SnWS2Se2, two-dimensional structure | r2SCAN (remark: doubtful) | density of states within about 0.2 eV of the Fermi energy 0.243 states/eV per atom
orthorhombic TiVP2 (Imm2), biaxial ε∥ = +0.8%, (010) plane | LDA (remark: doubtful: the smearing may have much effect on the result) | density of states within about 0.2 eV of the Fermi energy 0.916 states/eV per atom | Fermi velocity averaged over the Fermi surface 1.848 10⁵ m/s | maximum site-projected spin moment 0.000 μB
In3Ga2Sb5 (R3m) | LDA | density of states within about 0.2 eV of the Fermi energy 0.033 states/eV per atom
rock-salt AlP (Fm-3m) | PBE | density of states within about 0.2 eV of the Fermi energy 0.339 states/eV per atom | Fermi velocity averaged over the Fermi surface 6.496 10⁵ m/s | ΔE relative to the WZ phase 283.7 meV/atom
CoPt2PdSi4 (Pm), +1% biaxial strain in the (100) plane | PBE | density of states within about 0.2 eV of the Fermi energy 0.310 states/eV per atom | total energy per atom referenced to zero strain 2.395 meV/atom | avg. in-plane stress (+ = tension) 2.756 GPa
cubic HgMnSi (F-43m) | PBEsol (remark: not the ground state) | density of states within about 0.2 eV of the Fermi energy 0.480 states/eV per atom | Fermi velocity averaged over the Fermi surface 5.396 10⁵ m/s | spin polarization near EF -36.53 % | maximum site-projected spin moment 3.969 μB
monoclinic TaMoSe4 (P2/m), external pressure of 1 GPa | rev-vdW-DF2 | density of states within about 0.2 eV of the Fermi energy 0.535 states/eV per atom
tetragonal Sr2TiRuO6 (I4/m) | PBE | density of states within about 0.2 eV of the Fermi energy 0.248 states/eV per atom | spin polarization near EF -79.69 % | maximum site-projected spin moment 1.369 μB
rhombohedral InBBi2 (R3m), at the lattice parameters of InBSb2 | PBE | density of states within about 0.2 eV of the Fermi energy 0.261 states/eV per atom
rhombohedral CoNi3Si4 (R3) | LDA | density of states within about 0.2 eV of the Fermi energy 0.321 states/eV per atom
trigonal HfTaSnS6 (P3m1), external pressure of 4 GPa | LDA | density of states within about 0.2 eV of the Fermi energy 0.250 states/eV per atom
hexagonal Li2AsCl (P-6m2), external pressure of 8 GPa | LDA | density of states within about 0.2 eV of the Fermi energy 0.117 states/eV per atom
trigonal NbWSe3Te (P3m1), [1-100] axis strained uniaxially by +2% | rev-vdW-DF2 | density of states within about 0.2 eV of the Fermi energy 0.540 states/eV per atom | total energy per atom referenced to zero strain 3.601 meV/atom | uniaxial stress σ (positive in tension) 2.702 GPa
tetragonal silicon carbide (I-4m2), biaxial ε∥ = -1%, (001) plane | GFN1-xTB (tight binding) | density of states within about 0.2 eV of the Fermi energy 0.312 states/eV per atom | total energy per atom referenced to zero strain 0.730 meV/atom | avg. in-plane stress (+ = tension) -1.296 GPa
rhombohedral RuCo3Ni (R3m), at the lattice parameters of FeCo3Ni | r²SCAN+rVV10 | density of states within about 0.2 eV of the Fermi energy 0.922 states/eV per atom | spin polarization near EF -28.80 % | maximum site-projected spin moment 1.887 μB
GaGeSiO6 (P2) | PBE+D3(BJ) | density of states within about 0.2 eV of the Fermi energy 0.878 states/eV per atom